DFT results

H-terminated Si(001)-(2×1) except at the reaction site, reaction CH3* + H* → CH4(g) (recombinative desorption) at facing atoms of two dimer rows (Ge-CH3 and Ge-H), 2.36 nm² cell
functional: r²SCAN+rVV10
ΔZPE of the activation barrier, relative to the path's initial state: -0.07 eV

(111) surface of silicon with one F atop every top-layer Si atom, etch step (*Si)SiF3 → *SiF + SiF2(g) (SiF2 leaving; once the site has reacted with 2 F2), 1.15 nm² cell
functional: r²SCAN+rVV10
remark: an adsorbed atom starts beneath the surface; the saddle may be that of another motion
zero-point correction to the activation barrier: -0.04 eV

a-SiO2 (4.1 Si-CH3/nm²), etch step (*O)3Si(CH3) + HF(g) → (*O)2SiF(CH3) + *OH (HF breaking the Si-O back bond), at the Si that starts bonded to O at 1.61, O at 1.64, O at 1.66 and C at 1.84 Å, whose 1.66 Å bond breaks, 1.45 nm² cell
functional: r²SCAN+rVV10
remark: one patch of a glass that a learned potential made; one site of one small amorphous model
zero-point energy correction to the barrier relative to the adsorbed reactant: -0.06 eV
transition-state ZPVE relative to that of the separated reactants: 0.01 eV
zero-point contribution to the adsorption energy of the reactant: 0.07 eV

H-precovered 4H-SiC(0001) surface with bilayer steps, bare only where the reaction needs open sites, reaction CH3* + H* → CH2* + H2(g) (elimination from an adsorbed fragment; the group's H leaves with the other site's H) at an atom of a step's edge and the lower terrace's nearest (C-CH3 and Si-H), 2.62 nm² cell
functional: r²SCAN+rVV10
zero-point correction to the activation barrier: -0.19 eV
change in zero-point energy on reaction to the separated products: -0.29 eV

β-Si3N4(0001) with 6.0 NH2 and 6.0 NH per nm², reaction N-H* + AlEt3 → N-AlEt2* + C2H6 (first ligand exchange), 1.50 nm² cell
functional: r²SCAN+rVV10
ZPE correction to the activation barrier, relative to the adsorbed state: -0.12 eV
change in the transition-state energy on including ZPE, versus separated reactants: -0.06 eV
ZPE contribution to the adsorption energy of the precursor state before reaction: 0.06 eV
change in zero-point energy from the separated reactants to the separated products: 0.02 eV

clean germanium (001) 2×1 surface under an equibiaxial in-plane strain of −1.5%, reaction Si2H6(g) → Si2H5* + H* (dissociative adsorption) at the two atoms of one dimer (bare Ge and bare Ge), 2.48 nm² cell
functional: r²SCAN+rVV10
ZPE correction to the activation barrier, relative to the adsorbed state: -0.06 eV
change in the transition-state energy on including ZPE, versus separated reactants: -0.03 eV
ZPE contribution to the adsorption energy of the precursor state before reaction: 0.02 eV
zero-point energy correction to the reaction energy from the separated reactants to the product: 0.02 eV

clean Re(0001), etch step NF3(g) → F (on 1 Re) + NF2 (on 1 Re) (NF3 breaking its N-F bond), 1.05 nm² cell
functional: r²SCAN+rVV10
ZPE correction to the activation energy from the adsorbed state: -0.04 eV
difference in zero-point vibrational energy between the transition state and the separated reactants: -0.04 eV
zero-point energy contribution to the adsorption energy prior to reaction: 0 eV
zero-point energy correction to the reaction energy, from separated reactants to product: -0.03 eV

bare bixbyite In2O3(111), reaction SiMe3(NMe2) → SiMe3* + NMe2* (dissociative adsorption), 1.78 nm² cell
functional: r²SCAN+rVV10
ZPE correction to the activation barrier, relative to the adsorbed state: -0.03 eV
change in the transition-state energy on including ZPE, versus separated reactants: -0.03 eV
ZPE contribution to the adsorption energy of the precursor state before reaction: -0.01 eV
zero-point energy correction to the reaction energy from the separated reactants to the product: -0.01 eV